Compound  Space group  System  Functional  Remark  Result
gaseous CF2  -  name: difluorocarbene  ωB97X-D3(BJ)  -  stockholder (Hirshfeld) charge on C 0.08 e; Hirshfeld atomic charge of each F -0.04 e
O vacancy decorated with H and F near the interface of amorphous Al₂O₃ on amorphous InGaZnO₄  -  at a depth of 0.4 Å in amorphous Al₂O₃ from interface 2  HSE06 hybrid DFT  one site in one model; one charge is only metastable; includes a wider rearrangement of the stack; this method missed its lab check  Et − Ev (+2/+1), a-InGaZnO₄ 3.48 eV; Et − Ev (+2/0), a-InGaZnO₄ 2.93 eV
unimolecular decomposition of CFBr₃(g) to CFBr₂(g) and Br(g)  -  -  r2SCAN-D4//ωB97X-D3(BJ)  not checked against measurements  BDE(0 K) 2.38 eV
isolated neutral Nb–Cd diatomic system  -  lowest-lying state found, measured from the free-atom dissociation limit  scalar-relativistic Hartree-Fock  not checked against measurements  E_int at R = 0.3 Å 11526.4 eV; E_int at R = 0.35 Å 7936.0 eV; E_int at R = 0.4 Å 5474.6 eV; E_int at R = 0.45 Å 3884.1 eV; E_int at R = 0.5 Å 2853.8 eV; E_int at R = 0.6 Å 1644.4 eV
gas-phase dissociation tBuF → CH3CFCH3 + CH3  -  parent molecule: tert-butyl fluoride  PBE0-D3(BJ)//ωB97X-D3(BJ)  not checked against measurements  BDE(0 K) 3.63 eV
In-Ga-O in the amorphous phase (In:Ga at. ratio 1:1)  -  Ga atom (bonded to 4 O; 2.81 Å from the defect) at an O vacancy (charge +2; the missing O was bonded to 1 In and 2 Ga; nearest metals Ga at 2.3 Å, Ga at 2.3 Å, Ga at 2.6 Å, Ga at 2.8 Å and In at 3.1 Å)  r2SCAN meta-GGA  such values missed their lab check; a learned potential made the glass; the sign means little, as η is near 1  gallium-71 quadrupolar coupling C_Q -10.4 MHz; EFG asymmetry parameter η 0.96
clean (001)-oriented C54 TiSi₂ surface  -  N atom (bonded to 2 H and N) of intact adsorbed N2H4, adsorbed at an areal density of 0.64/nm²  RPBE ΔSCF on r2SCAN+rVV10 geometries  its lab check passed, but had no case like this; the thin slab distorts; the surface is metastable, as it has a lower form  BE(N 1s) relative to the Fermi edge with single-line experimental calibration 400.09 eV
the reaction Co(PF2)* → Co* + PF2* on Al/Co-terminated CoAl(110)  -  -  harmonic transition-state theory on optB88-vdW//rev-vdW-DF2  the same calculation in rev-vdW-DF2 missed its lab check on barriers  log₁₀ of the forward rate constant kf (s⁻¹) at 200 °C 11.3; log₁₀ of the forward rate constant kf (s⁻¹) at 300 °C 11.5; log₁₀ of the forward rate constant kf (s⁻¹) at 400 °C 11.7
wurtzite Al0.67Sc0.33N with Mg on 2.08% of the cation sites and Ti on 2.08% of the cation sites  -  stress-free, one quasi-random Al30Sc16TiMgN48 cell  r2SCAN+rVV10  -  density (ρ) 3.397 g cm⁻³; ω_eff,⊥ of the polar phonons (⊥ c) 610 1/cm; c-axis effective polar phonon wavenumber 485 1/cm
polar orthorhombic ZrO₂ whose cation sites are 3.12% La and 3.12% Ga, with 1.56% of the O sites vacant to compensate  -  no applied stress, Zr₃₀LaGaO₆₃ quasirandom supercell (one configuration), homogeneous reversal via polar-spacer layer interchange  DFT (PBEsol)  the same calculation in r2SCAN+rVV10 missed its lab check; real films switch at far lower fields  forward-switching intrinsic Ec, from the steepest gradient of the energy–polarization path 8.9 MV/cm; Ec,int from the path's maximum slope, backward direction 6.0 MV/cm
4H-SiC  P63mc  La on Si's site, 4H polytype, quasi-cubic (k) Si site, charge -1, no free-carrier scattering, 1e20 defects/cm³, averaged over directions  PBEsol (partly with r2SCAN force constants) + T-matrix and Boltzmann transport  the same calculation in r2SCAN missed its lab check on dopants that give free carriers; from a small supercell, whose images affect the defect strongly  κ_lat at 300 K with the defects modeled as pure mass disorder 151 W/m-K
an isolated pair of neutral Al and Mn atoms  -  lowest electronic state found, relative to the separate atoms  scalar-relativistic MP2  not checked against measurements  E_int at R = 0.45 Å 907.8 eV; E_int at R = 0.5 Å 669.9 eV; E_int at R = 0.6 Å 391.1 eV; E_int at R = 0.7 Å 245.5 eV; E_int at R = 0.9 Å 98.17 eV; E_int at R = 1 Å 60.69 eV